DFT results

## lanthanum protactinium carbide (LaPaC2) [R-3m]
r²SCAN+rVV10 results
bulk elastic modulus: 135 GPa